Within LAK, KBaGeO3F in P-6m2 (remark: doubtful) is found to have a hole mass (harmonic mean over directions) of 1.782 m_e.
CaPbTe$_2$ in P4/mmm was studied in SG4, where its hole mass (harmonic mean over directions) equals 0.118 m_e and its median energy of the optical transitions equals 2.274 eV.
Lu$_4$AlSiNO$_8$ in P2$_1$/c was studied in DFT-PBEsol (remark: doubtful), where its hole mass (harmonic mean over directions) equals 4.144 m_e.
Within PBEsol+D3, C8H14O6Se2 in P-1 (remark: doubtful) is found to have a hole mass (harmonic mean over directions) of 3.000 m_e.
SnH$_2$Br$_2$ in C2/c was studied in r2SCAN+D3(BJ)-ATM (remark: doubtful), where its hole mass (harmonic mean over directions) equals 1.903 m_e.
YZn$_2$SbO$_6$ in R3 was studied in DFT-r2SCAN (remark: doubtful), where its hole mass (harmonic mean over directions) equals 4.085 m_e.
C5H6N2O5 in P-1 (at 3 GPa) was studied in r2SCAN+D3(BJ), where its hole mass (harmonic mean over directions) equals 1.924 m_e.
Within r2SCAN+rVV10, Si$_4$H$_8$N$_2$S$_2$ in C2/c (-3% (100) biaxial strain) is found to have a hole mass (harmonic mean over directions) of 3.905 m_e, an energy relative to the unstrained cell of 1.522 meV/atom and a mean in-plane stress, positive in tension of -0.627 GPa.
Within TM, zinc silicate in I4/mmm is found to have a hole mass (harmonic mean over directions) of 1.394 m_e.
Within DFT-r2SCAN, CsGeO$_6$Cl in P312 (+1.6% axial strain along [11-20] at fixed cross-section) (remark: doubtful) is found to have a hole mass (harmonic mean over directions) of 6.067 m_e.
C$_{23}$H$_{12}$F$_3$NO$_6$S$_4$ in P-1 (at 2 GPa) was studied in rVV10 (remark: doubtful), where its hole mass (harmonic mean over directions) equals 3.932 m_e.
Within HSE06+D3(BJ), C$_5$H$_5$BrClN in Pca2$_1$ (at 1 GPa) (remark: doubtful) is found to have a hole mass (harmonic mean over directions) of 3.894 m_e.
Within rVV10, C$_2$H$_5$N$_{11}$O$_2$ in P-1 (at 4.5 GPa) (remark: doubtful) is found to have a hole mass (harmonic mean over directions) of 6.369 m_e.
BeHg$_3$S$_4$ in P-43m was studied in AK13, where its hole mass (harmonic mean over directions) equals 1.088 m_e.
Within DFT-r2SCAN, Ba2CdN2 in I4/mmm (+1% uniaxial strain along [110]) is found to have a hole mass (harmonic mean over directions) of 0.725 m_e, an energy relative to the unstrained cell of 0.447 meV/atom and a uniaxial stress, positive in tension of 0.729 GPa.
Within DFT-r2SCAN, Pb$_4$SnS$_2$Se$_3$ in R3m (remark: doubtful) is found to have a hole mass (harmonic mean over directions) of 0.119 m_e.